Calculated properties

[HSE06] MgO4SnZn [Imma, no. 74]: computed Eg = 3.98 eV
[r2SCANh] Cu2HgSiS4 [Pmn21]: computed Eg = 1.45 eV
[r2SCAN] DyPt2Si [Pnma] (remark: 4f levels left out): computed Eg = 0.00 eV
[HSE06] O6RaSrTi2 [I4mm, no. 107]: computed Eg = 3.36 eV
[G0W0 with spin-orbit coupling] AlO2Rb [Fd-3m, no. 227]: computed Eg = 6.57 eV
[HSE06] Rb3NaRu2O8 [P-3m1]: computed Eg = 2.61 eV
[HSE06] LiMg2GaSe4 [Pmn21]: computed Eg = 3.49 eV
[HSEsol] CaPb3Se4 [Cmmm]: computed Eg = 0.82 eV
[G0W0 with spin-orbit coupling] Mg2N3Sb [C2/m, no. 12]: computed Eg = 3.73 eV
[HSE06] Ce6NbO12 [R-3, no. 148]: computed Eg = 0.00 eV
[r2SCAN] HgSSeZn [R3m, no. 160]: computed Eg = 0.60 eV
[HSE06] Ho2O6S [C2/c, no. 15] (remark: 4f levels left out): computed Eg = 7.17 eV
[HSE06] SnTe5 [P2/m]: computed Eg = 0.00 eV
[HSE06] AmO6Sr2Zr [P4/mmm, no. 123]: computed Eg = 2.68 eV
[HSE06] Sb4S3 [Pnma]: computed Eg = 2.01 eV
[HSE06] Sn3GeO8 [Immm]: computed Eg = 2.84 eV